We ran PBE on CoPtSi4 (R-3m) and found that its DOS near EF (about ±0.2 eV) is 0.195 states/eV per atom, its G_Hill is 48.71 GPa, its isotropic Young's modulus in the Voigt–Reuss–Hill (VRH) scheme is 132.8 GPa, its c11 is 233.2 GPa, its c12 is 111.3 GPa and its c13 is 131.3 GPa. When an AuPt(11-20) slab (P-6m2, #187) (9.7 Å thick) is calculated with PBEsol (remark: doubtful), the DOS near EF (about ±0.2 eV) is 0.669 states/eV per atom. When a CNb(0001) slab (P63/mmc, #194) (4.4 Å thick) is calculated with RPBE, the DOS near EF (about ±0.2 eV) is 0.482 states/eV per atom. When the (100) surface of TiW2 (Fmmm) (7.9 Å film) is calculated with r2SCAN+rVV10, the DOS near EF (about ±0.2 eV) is 0.854 states/eV per atom. We ran LDA on a sheet of NbZrS2Te2 (P2/m) (2 layers) (remark: doubtful: the k-mesh, or the interpolation on it, may be too coarse) and found that its DOS near EF (about ±0.2 eV) is 0.592 states/eV per atom. We ran PBEsol on a Co2Cu3(001) slab (Immm, #71) (18.4 Å thick) and found that its DOS near EF (about ±0.2 eV) is 0.998 states/eV per atom, its spin polarisation of the electronic states near the Fermi level is -66.12 % and its largest atomic spin magnetic moment is 1.698 μ_B. We ran LDA on BaSrCuO3 (Imm2) and found that its DOS near EF (about ±0.2 eV) is 0.113 states/eV per atom. We ran PBEsol on a body-centered cubic Nb(111) slab (4.8 Å thick) and found that its DOS near EF (about ±0.2 eV) is 0.911 states/eV per atom. We ran LDA on a thin film exposing the (110) face of AlCo (around 8 angstroms thick, outermost aluminum swapped out for platinum) and found that its DOS near EF (about ±0.2 eV) is 1.270 states/eV per atom, its spin polarisation of the electronic states near the Fermi level is -51.40 % and its largest atomic spin magnetic moment is 1.289 μ_B. When GeSi3Sn2 (P3m1, #156) is calculated with WC, the DOS near EF (about ±0.2 eV) is 0.230 states/eV per atom. When a freestanding sheet of CuO2Sn (P4mm, #99) (1-layer slab) is calculated with PBE+D3(BJ) (remark: doubtful), the DOS near EF (about ±0.2 eV) is 0.259 states/eV per atom. We ran PBEsol on MnP-type GePt (Pnma, #62) and found that its DOS near EF (about ±0.2 eV) is 0.258 states/eV per atom. When a FeNbZn2(110) slab (P4/mmm, #123) (5.8 Å thick) is calculated with PBE, the DOS near EF (about ±0.2 eV) is 0.779 states/eV per atom, the spin polarisation of the electronic states near the Fermi level is -17.98 % and the largest atomic spin magnetic moment is 2.434 μ_B. We ran r2SCAN on a thin film exposing the (100) face of NiTh (around 14 angstroms thick, outermost thorium swapped out for lanthanum) and found that its DOS near EF (about ±0.2 eV) is 1.025 states/eV per atom. When LuN3Sc2 (P-3m1, #164) is calculated with PBEsol, the DOS near EF (about ±0.2 eV) is 0.025 states/eV per atom. We ran PBE on a Rh3W(0001) slab (P63/mmc, #194) (4.4 Å thick) and found that its DOS near EF (about ±0.2 eV) is 1.384 states/eV per atom. When the (001) surface of CrB-type CaSi (Cmcm) (3.9 Å film) is calculated with PBE+rVV10L, the DOS near EF (about ±0.2 eV) is 1.215 states/eV per atom. When a SiTa2(101) slab (I4/mcm, #140) (5.8 Å thick) is calculated with LDA, the DOS near EF (about ±0.2 eV) is 0.845 states/eV per atom. When AgAu2Sn (P-6m2, #187) is calculated with PBE+D3(BJ), the DOS near EF (about ±0.2 eV) is 0.447 states/eV per atom and the mean magnitude of the group velocity on the Fermi surface is 8.559 10⁵ m/s. We ran r2SCAN on the (110) surface of WMoGe2Si2 (C2/m) (9.0 Å film) and found that its DOS near EF (about ±0.2 eV) is 0.454 states/eV per atom. When ordered Zr1.5Ti0.5N (Amm2, #38) is calculated with LDA, the DOS near EF (about ±0.2 eV) is 0.532 states/eV per atom. We ran r2SCAN on a Co3Ni2Si10(001) slab (C2/m, #12) (8.1 Å thick) and found that its DOS near EF (about ±0.2 eV) is 0.525 states/eV per atom. We ran PBE on a CoFe3(010) slab (Cmmm, #65) (8.1 Å thick) and found that its DOS near EF (about ±0.2 eV) is 0.883 states/eV per atom, its spin polarisation of the electronic states near the Fermi level is -50.16 % and its largest atomic spin magnetic moment is 2.742 μ_B. When a C49 Si2Ti(100) slab (8.9 Å thick) is calculated with RPBE, the DOS near EF (about ±0.2 eV) is 0.583 states/eV per atom.